DFT results

SrCaPt6In4 in P6/mmm by HSE06 -> lowest Γ-point phonon frequency excluding acoustic modes (imaginary reported as negative) -74.92 cm^-1
C₃Pb₃Si₄ in R3m by PET-OMat-S (machine-learned potential) -> lowest Γ-point phonon frequency excluding acoustic modes (imaginary reported as negative) 17.64 cm^-1
Hf₇Ta in I4/mmm by HSE06 -> lowest Γ-point phonon frequency excluding acoustic modes (imaginary reported as negative) -91.30 cm^-1
InPd₅Sc₄ in P4/mmm by SevenNet-l3i5 (machine-learned potential) -> lowest Γ-point phonon frequency excluding acoustic modes (imaginary reported as negative) 32.11 cm^-1
CuHgTa in P4/nmm by PET-OMat-S (machine-learned potential) -> lowest Γ-point phonon frequency excluding acoustic modes (imaginary reported as negative) 13.64 cm^-1
Li₄O₄Rh in I4/m by PBEsol -> lowest Γ-point phonon frequency excluding acoustic modes (imaginary reported as negative) 176.6 cm^-1
Mg₄RbSb₃ in P4/mmm by AM05 -> lowest Γ-point phonon frequency excluding acoustic modes (imaginary reported as negative) 37.45 cm^-1
AuRhSe₂ in P6₃/mmc by PBEsol -> lowest Γ-point phonon frequency excluding acoustic modes (imaginary reported as negative) 20.31 cm^-1
MoNb₂Ta in Fm3̄m by PBEsol -> lowest Γ-point phonon frequency excluding acoustic modes (imaginary reported as negative) 170.6 cm^-1
TiNi2Ga in P4/mmm, on the lattice of TiNi2Al by r²SCAN -> lowest Γ-point phonon frequency excluding acoustic modes (imaginary reported as negative) 137.2 cm^-1
Al₄Co₂NiRu in P4/mmm by SevenNet-0 (machine-learned potential) -> lowest Γ-point phonon frequency excluding acoustic modes (imaginary reported as negative) 104.9 cm^-1
AuBaCu₂ in R3̄m by PET-OMat-S (machine-learned potential) -> lowest Γ-point phonon frequency excluding acoustic modes (imaginary reported as negative) 42.07 cm^-1